First-principles data

Calculations on the O atom (of those within 4 Å) whose 1s level changes most at an O vacancy (charge +2) in underdense amorphous InGaZnO4 of density 4.75 g/cm³ with LAK with a full core hole on r²SCAN geometries (remark: such values missed their lab check; a learned potential made the glass; some sites aren't minima in HSE06; some sites include a lasting rearrangement of the glass) yield a mean O K-edge absorption onset over 36 sites (cross-section threshold 0.25 Mb, 1 eV broadening, calibrated to the measured ZnO peak) of 531.57 eV, a minimum O K-edge absorption onset over 36 sites (cross-section threshold 0.25 Mb, 1 eV broadening, calibrated to the measured ZnO peak) of 529.71 eV, a max E_onset of the O K edge (36 sites, σ_abs = 0.25 Mb, broadening 1 eV, aligned to exp. ZnO peak) of 532.36 eV, an O K-edge onset std. dev. (1σ, 36 sites) of 0.63 eV, a ⟨E_onset⟩ of O K-edge XAS over the 3 sites bound to 2 Ga and 1 Zn (σ = 0.25 Mb, 1 eV smearing, energy scale set by the measured ZnO peak) of 531.86 eV and a ⟨E_onset⟩ of O K-edge XAS over the 5 sites bound to 2 In and 1 Ga (σ = 0.25 Mb, 1 eV smearing, energy scale set by the measured ZnO peak) of 531.08 eV.